| crystal | system | functional | remark | electronic energy of the quintet relative to the septet [eV] |
|---|---|---|---|---|
| gaseous MnMe | name: methylmanganese | ωB97M-V//ωB97X-D3(BJ) | the quintet is spin-contaminated, so the true gap may differ much; a ground state's spin is unsure | -0.18 |
| gaseous MnBr | name: manganese monobromide | B2GP-PLYP-D3(BJ)//ωB97X-D3(BJ) | the quintet is spin-contaminated, so the true gap may differ much | 0.52 |